DFT results

Within r2SCAN+rVV10//rev-vdW-DF2, the reaction Co(Me-amd)2* → Co(CH3NC(CH2)NCH3)(Me-amd)* + H* on Si-terminated CoSi2(111) (Me-amd: N,N'-dimethylacetamidinate) (remark: the same calculation in rev-vdW-DF2 missed its lab check; may be bound too weakly, as this method favours another spin) is found to have an activation energy from the adsorbed reactant of 0.56 eV and an apparent activation barrier, referenced to the gas-phase reactant of -3.65 eV. The etch step (*O)3HfF + HCl(g) → (*O)2HfClF···*OH (HCl adding across the Hf-O back bond; Hf in place of the reacting Si atom) on α-cristobalite SiO2(101) with 4.9 single silanols per nm² (1.63 nm² cell) was studied in r2SCAN+rVV10, where its Hf-Cl distance at the transition state (a bond that the reaction forms) equals 2.76 Å, its O-H distance at the transition state (a bond that the reaction forms) equals 1.50 Å and its chlorine–hydrogen separation in the transition state for the bond that breaks equals 1.38 Å. the elementary step CH3OH* → CH2OH* + H* on the Ni-terminated (100) surface of δ-Ni2Si (axes b < a < c) was studied in optB88-vdW//rev-vdW-DF2 (remark: the same calculation in rev-vdW-DF2 missed its lab check), where its activation energy from the adsorbed reactant equals 1.04 eV and its apparent activation barrier, referenced to the gas-phase reactant equals 0.18 eV. MoCl5 adsorbed on a full inhibitor layer of hexanethiol (bound by HexSH → C6H13S* + ½ H2; 6.1 per nm²) on bare W(110) (1.48 nm² cell) was studied in transition-state theory on r2SCAN+rVV10 (remark: not checked against measurements; each molecule is taken to wait as the bound ion; the adsorbed precursor is ionized, so this holds only at about one per cell; with estimated vibrations), where its Arrhenius activation energy Ea,des for desorption of the intact molecule, T = 400 °C equals 1.26 eV, its log10(A_des / s⁻¹) for molecular desorption at 400 °C equals 16.8, its lg(k_des/s⁻¹), molecular desorption, T = 250 °C equals 4.6, its lg(k_des/s⁻¹), molecular desorption, T = 400 °C equals 7.4 and its lg(k_des/s⁻¹), molecular desorption, T = 550 °C equals 9.1. A free-standing 0.49 nm thick (110) film of cobalt [Fm-3m, cubic] (4 monolayers) was studied in PBEsol (remark: not checked against measurements), where its energy per atom relative to the bulk crystal at 0 K equals 0.758 eV atom⁻¹ and its excess energy per unit nominal surface area at 0 K equals 2.87 J m-2. Within a collision-limit estimate on ωB97M-V//PBE0-D3(BJ), the gas-phase reaction SiH2(AsH3) → SiH2 + AsH3 (remark: not checked against measurements; a species has a lower, rearranged form) is found to have a log10 of the upper-bound first-order rate constant (s⁻¹) in the high-pressure limit at 200 °C of 8.6, a log10 of the upper-bound first-order rate constant (s⁻¹) in the high-pressure limit at 300 °C of 10.0 and a log10 of the upper-bound first-order rate constant (s⁻¹) in the high-pressure limit at 400 °C of 10.9. Within LAK on r2SCAN geometries, a Zn atom (bonded to 4 O at 1.91 to 2.13 Å) in amorphous multicomponent oxide with In, Ga and Zn cations in a mole ratio of 1:3:6 (sample 1, generated by quenching, no defect introduced) (remark: such values missed their lab check; a learned potential made the glass) is found to have a nuclear quadrupole coupling constant C_Q of ⁶⁷Zn of 30.3 MHz. Within RPBE on r2SCAN geometries, Ru on Pd's site in amorphous Pd80Si20 (mean over sites) (remark: not checked against measurements; a learned potential made the glass; some hops don't start from their lowest state; some hops differ from the host atom's; only 2 sites gave a value; sites were chosen for an easy hop of the host's atom) is found to have a binding energy to a neighboring Pd vacancy (positive = attractive) of -0.16 eV. Within rev-vdW-DF2, Cp-covered Al/Ni-terminated NiAl(110) (simulation cell of 0.94 nm² in the surface plane) is found to have a work function for an areal density of 1.1 adsorbates per nm² of 4.08 eV, a mean atoms-in-molecules (Bader) net charge per adsorbate at 1.1 per square nanometre of -0.88 e, a work function for an areal density of 2.1 adsorbates per nm² of 3.58 eV, a mean atoms-in-molecules (Bader) net charge per adsorbate at 2.1 per square nanometre of -0.93 e, a work function for an areal density of 3.2 adsorbates per nm² of 4.25 eV and a mean atoms-in-molecules (Bader) net charge per adsorbate at 3.2 per square nanometre of -0.73 e. an O vacancy near the interface of SiO2 on Si0.5Ge0.5(001) strained to Si (0.7 Å into the amorphous SiO2 from interface 2, at a site bonded to 2 Si) was studied in HISS (remark: one site in one model; one charge is only metastable; includes a wider rearrangement of the stack; the carrier is trapped on other atoms nearby; the same calculation in HSE06 missed its lab check), where its ε(0/-1) − E_VBM, Si0.5Ge0.5 equals 2.61 eV. Within PBEsol, ZrO2:(Lu,Nb) in the polar Pca2₁ phase, on 3.12% and 3.12% of cation sites respectively (zero stress, single Zr30LuNbO64 SQS, lowest-energy unconstrained switching path found, 32 f.u. reversed) (remark: not checked against measurements) is found to have a polarization reversal barrier of 34.5 meV per formula unit. Within ωB97M-V//ωB97X-D3(BJ), the gas-phase EI fragmentation pathway AlH2(CF3) + e⁻ → AlH(CF3) + H⁺ + 2e⁻ (remark: not checked against measurements) is found to have a thermochemical onset at 0 K of 17.08 eV.